{"formula": "Ba4SrO5", "sg": "I4/m", "xc": "rigid-ion Morse (force field)", "remark": "without LO-TO splitting", "highest-frequency Γ mode without LO–TO splitting [1/cm]": 384}